Computed values

1. Ti in place of Al at the NiAl(110)/Ta(110) (bcc) coincidence interface, one impurity atom per 0.70 nm², near-coincidence match of 2:3 surface cells, in-plane rotation 0°, misfit accommodated by straining the tantalum 0.1% and 0.1%: r2SCAN (remark: not checked against measurements; an idealized interface, with no sites tried inside the Ta) energy change on moving the solute from a substitutional site in bulk NiAl to the most stable segregation site -0.10 eV
2. Cu substituting for Ni at the Σ5 (210)[001] symmetric tilt grain boundary in CsCl-type NiAl, one solute atom per 0.73 nm²: RPBE (remark: not checked against measurements) energy change on moving the solute from a substitutional site in bulk NiAl to the most stable segregation site -0.27 eV
3. P-for-Al substitution at the NiAl(110)‖w-AlN(0001̄) (N-terminated) coincidence interface, areal solute density 1/0.93 nm⁻², commensurate 8:11 surface cells, θ = 12.4°, ε(AlN) = 3.7%, -2.7%: RPBE (remark: not checked against measurements; an idealized interface, with no sites tried inside the AlN) energy change on moving the solute from a substitutional site in bulk NiAl to the most stable segregation site -1.08 eV